NbV3C2 (space group Imma) by DFT (r2SCAN) => formation enthalpy -0.5 eV/atom
beta-Si3N4 by hybrid DFT (HSE06) => computed Eg^dir 6.00 eV; vs experiment: Si3N4 (γ, spinel, Fd-3m): band gap = 5.05 eV
α-PbO2-type GeO2 by hybrid DFT (HSE06) => computed electronic band gap 3.9 eV; vs experiment: GeO2 (amorphous): optical gap = 5.63 eV
PbHfO3 (space group R3c) by r²SCAN+rVV10 => theoretical density 10.27 g/cm^3, formation energy with respect to competing phases 11 meV per atom, cohesive energy of the solid 6.48 eV/atom